First-principles data

shorted KNbO<sub>3</sub> FeCAP (P4mm phase, (001) orientation) with SrO-terminated SrNbO<sub>3</sub>(001) on both sides, thickness 17 cation planes, terminated by NbO<sub>2</sub>, SrNbO<sub>3</sub> in the cubic perovskite structure strained to match the ferroelectric, abrupt junctions, single-domain state by spin-polarized r2SCAN+rVV10 on geometries relaxed without spin (remark: the same calculation in HSE06 missed its lab check; sensitive to the k-mesh; carriers spilled into the film in r2SCAN+rVV10, so barriers and fields reflect a pinned band edge, not the interface; rough, as the potential in the film isn't linear) → electron Schottky barrier height with polarization pointing away from the interface -0.48 eV, electron barrier height for polarization directed toward the interface -0.38 eV, p-type Schottky barrier with polarisation pointing away from the interface 2.44 eV, hole injection barrier at the electrode to which the polarization points 2.34 eV
BH2Br adsorbed on Mo(110) by rev-vdW-DF2 (remark: some starts fell apart, so it may be short-lived) → ΔE<sub>ZPE</sub> upon adsorption 0.02 eV, net Bader charge of the adsorbate -0.75 e, work function shift on adsorption at 1 adsorbate per 1.12 nm² -0.16 eV, wavenumber of the stiffest harmonic adsorbate mode 2007 cm^-1
reaction Ir(C2H4)2Cp(g) + 5/2 H2(g) → Ir(s) + 9/2 C2H4(g) by rev-vdW-DF2 (remark: this method missed its lab check, putting depositions too far uphill) → E<sub>elec</sub>(products) − E<sub>elec</sub>(reactants) -0.20 eV, reaction Gibbs energy at 200 °C with all gaseous species at partial pressures of 1 bar -1.16 eV, reaction Gibbs energy at 300 °C with all gaseous species at partial pressures of 1 bar -1.41 eV, reaction Gibbs energy at 400 °C with all gaseous species at partial pressures of 1 bar -1.65 eV
4H-silicon carbide, N–vacancy defect pair (N<sub>C</sub>–Vac<sub>Si</sub>), 4H polytype, charge -2, spin 1/2, on the hexagonal site of C and the quasi-cubic site of Si, about C1 symmetry, nucleus: N with 3 Si at 1.76 to 1.77 Å, part of the defect, 3.49 Å from the atom with the most spin by HSE → ¹⁴N HFC principal value A<sub>ii</sub> (lowest in magnitude) -0.35 MHz, intermediate-magnitude principal value of the ¹⁴N hyperfine tensor -0.35 MHz, A(¹⁴N) principal value (largest in magnitude) 0.95 MHz, core spin-polarisation contribution to the ¹⁴N Fermi contact term -0.31 MHz
gaseous WCl2, name: tungsten dichloride by ωB97M-V//ωB97X-D3(BJ) (remark: a ground state's spin is unsure) → W 5d character of the orbital vacated on vertical ionization 70 %, Cl 3p character of the orbital vacated on vertical ionization 27 %, root-mean-square (RMS) radius of the orbital from which the electron is removed in vertical ionization 1.6 Å
elementary step PF<sub>2</sub>O* + * → PFO* + F* on Rh(111) by optB88-vdW//rev-vdW-DF2 (remark: not checked against measurements) → reaction energy with each species adsorbed separately 0.59 eV
bare (111) face of copper, reaction C11H19O2* + H2O → Hthd + OH* at a full inhibitor layer of 2,2,6,6-tetramethyl-3,5-heptanedione (enol) (bound by Hthd → C11H19O2* + ½ H2; 1.3 per nm²), simulation cell cross-section 1.48 nm² by r2SCAN+rVV10 → q<sub>Bader</sub> of the reacting H atom at the transition state 0.65 e
ZnEt2 adsorbed on TiN(111), with a full layer of O in the places of the next N, and H on one O in three, coverage 0.62 per nm², intact by r2SCAN+rVV10 (remark: an idealized termination) → net Bader charge of the adsorbate 0.02 e, adsorbate-induced work function change 0.34 eV
ZnO (zinc oxide), In–N defect pair (In<sub>Zn</sub>–N<sub>O</sub>), in the q = 0 charge state by r²SCAN → 3-atom average of the Zn net atomic charge (Bader) at 2.4 Å from the defect center 1.21 e, 3-atom average of the O net atomic charge (Bader) at 2.6 Å from the defect center -1.27 e, 4-atom average of the O net atomic charge (Bader) at 3.4 Å from the defect center -1.27 e, 3-atom average of the O net atomic charge (Bader) at 4.0 Å from the defect center -1.27 e, Bader partial charge q on one zinc atom lying 4.1 Å from the defect center 1.28 e, Bader partial charge q on one oxygen atom lying 4.3 Å from the defect center -1.28 e
polar o-HfO<sub>2</sub> with 3.12% of the cations replaced by Ba and 1.56% of the O sites left vacant as compensation, (001)-oriented film, ε = -2% (biaxial), one Hf<sub>31</sub>BaO<sub>63</sub> special quasirandom structure, monodomain, x1 along the long cell axis, x3 along P referenced to fluorite by DFT-LDA (remark: not checked against measurements) → elastic constant C<sub>44</sub> 97 GPa, elastic constant C<sub>55</sub> 103 GPa, elastic constant C<sub>66</sub> 144 GPa
gas-phase dissociation ReO3Me⁻ → ReO3⁻ + CH3 by ωB97M-V//ωB97X-D3(BJ) (remark: not checked against measurements) → dissociation energy (T = 0 K) 1.30 eV
O_i in a-In-Zn-O (In:Zn = 2:1), site that forms a peroxide in charge state 0, with O–In bond lengths of 2.17 and 2.18 Å for one O and 2.14 and 2.26 Å for the other, E<sub>F</sub> at the CBM, referenced to ½O<sub>2</sub> by HSE (remark: a learned potential made the glass; not checked against measurements, and a related check on crystals missed; a single hole may be bound too weakly; one site in one model) → defect formation energy, q = -1 0.57 eV
amorphous oxide of Ga and Zn in the atomic ratio 1:2, Zn atom (bonded to 4 O at 1.90 to 2.03 Å), no defects, quench #2 by HSE06 on r2SCAN geometries (remark: such values missed their lab check; a learned potential made the glass) → ⁶⁷Zn quadrupole coupling C_Q (eQV_zz/h) 20.6 MHz
polar o-Hf<sub>0.5</sub>Zr<sub>0.5</sub>O<sub>2</sub> with 12.5% of the cations replaced by Sm and 3.12% of the O sites left vacant as compensation, at zero stress, single quasirandom Hf<sub>14</sub>Zr<sub>14</sub>Sm<sub>4</sub>O<sub>62</sub> supercell without domain walls, tensor axes: 1 long axis, 3 along P (P = 0 in fluorite) by r2SCAN+rVV10 (remark: not checked against measurements; the polar phase is strongly distorted) → piezoelectric stress constant e31 0.10 C m⁻², piezoelectric stress constant e32 -0.49 C m⁻², piezoelectric stress constant e15 0.25 C m⁻², piezoelectric stress constant e24 0.81 C m⁻²
otherwise clean Si(001)-2×1, strained by −3.0% in its plane, reaction PH2* → PH* + H* (decomposition of an adsorbed fragment; the group's H moves to a surface Si atom that is two bonds from its site, and its P atom bonds to a surface Si atom that is two bonds from its site) at the two atoms of one dimer (Si-PH2 and Si-H), 2.22 nm² cell by transition-state theory on HSE06-D3(BJ)//r2SCAN+rVV10 (remark: r2SCAN+rVV10 missed its lab check on barriers; a bare dimer is flat rather than buckled in some state) → log10(k/s⁻¹) at 400 °C 5.6, log10(k/s⁻¹) at 600 °C 7.2, log10(k/s⁻¹) at 800 °C 8.3, log10(k/s⁻¹) at 1000 °C 9.0
interstitial H near the interface of Si4O5N2 on Si(001), 0.5 Å into the Si from interface 2, bonded to 1 N at charge +1, bonded to 1 Si at charge -1, Fermi level at the VBM of Si, against H2 molecules by HISS (remark: one site in one model; its depth differs with its charge; not checked against measurements) → formation energy (q = +1) -0.45 eV
interstitial H at the (114)[1-10] symmetric tilt grain boundary in C11b WSi2, one solute atom per 0.82 nm² by RPBE (remark: not checked against measurements) → segregation energy of the most favorable segregation site, with respect to an interstitial site in bulk WSi<sub>2</sub> (negative for binding) -1.00 eV
low-density amorphous structure of InGaZnO<sub>4</sub> at 4.75 grams per cubic centimetre, Zn atom (bonded to 4 O; 2.73 Å from the defect) at interstitial H (charge -1; as a hydroxyl; nearest metals Ga at 2.5 Å, Zn at 2.7 Å, In at 2.8 Å, In at 3.1 Å and In at 3.1 Å) by r²SCAN (remark: not checked against measurements; a learned potential made the glass; metals trap two of the electrons, and in HSE06 such forms are almost never as stable as charge +1; includes a lasting rearrangement of the glass; without the cell's charged background, about 0.2 eV higher per unit of positive charge; with the core hole its sign may differ) → initial-state Zn 1s core-level binding energy shift relative to the Zn average in the defect-free film 0.17 eV, initial-state chemical shift of the Zn 1s XPS binding energy from the same atom's defect-free value 0.53 eV
AlN(0001), with NH2 on three in four of the top Al atoms and NH3 on the rest, surface Al atom (bonded to 3 N, and to F of the adsorbate; 2.0 Å below the adsorbate-free surface's top heavy atom) beside reacted F2 (split into HF (with H from the slab, with no bond to the surface) and F (on Al)), coverage 1.00 per nm² by r2SCAN on r2SCAN+rVV10 geometries (remark: the slab has an unscreened polarization field; other products may be lower) → ground-state partial charge on Al from Bader analysis 2.43 e, Q<sub>Bader</sub> of Al (final state, incl. core-hole charge) 2.78 e
PtAl<sub>2</sub> (platinum dialuminide) in Fm-3m, off-center N on the Pt site by PBEsol + defect scattering theory (remark: not checked against measurements) → dilute-limit defect resistivity per at.% 13.9 μΩ cm per at.%
reaction C<sub>2</sub>H<sub>2</sub>* → 2 CH* on Si-terminated tetragonal MoSi<sub>2</sub>(112) by r2SCAN+rVV10//rev-vdW-DF2 (remark: the same calculation in rev-vdW-DF2 missed its lab check; the surface itself rearranges) → transition-state energy relative to the adsorbed reactant 1.20 eV, E<sub>TS</sub> − E(gas-phase reactant) -1.39 eV
the gas-phase reaction Sn(iPr)(NMe2)3 + H2O → Sn(iPr)(NMe2)2(OH) + HNMe2 by PBE0-D3(BJ) (remark: not checked against measurements) → enthalpy of reaction at 298 K -25.9 kJ mol⁻¹, ΔrS(298 K, 1 bar) 37 J/(mol K)
amorphous oxide of Ga and Zn in the atomic ratio 2:1, O atom (bonded to 1 Ga and 2 Zn; 3.15 Å from the defect) at interstitial H (charge -1; as H on metal; nearest metals Zn at 1.6 Å, Zn at 1.7 Å, Zn at 2.4 Å, Zn at 2.8 Å and Ga at 3.5 Å) by LAK on r2SCAN geometries (remark: such values missed their lab check; a learned potential made the glass; usually not the lowest form at this charge; includes a lasting rearrangement of the glass) → ¹⁷O quadrupole coupling C_Q (eQV_zz/h) 5.33 MHz
N_O near the a-HfO<sub>2</sub>/a-InGaZn<sub>4</sub>O<sub>7</sub> interface, 6.7 angstroms inside the InGaZn<sub>4</sub>O<sub>7</sub> (amorphous) from interface 1 by HSE (remark: one site in one model; shallow levels aren't counted; includes a wider rearrangement of the stack) → stable defect charge at E<sub>F</sub> − E<sub>V</sub> = 0, with E<sub>V</sub> that of a-InGaZn<sub>4</sub>O<sub>7</sub> 3 e, q at E<sub>F</sub> = E<sub>CBM</sub> of amorphous InGaZn<sub>4</sub>O<sub>7</sub> -1 e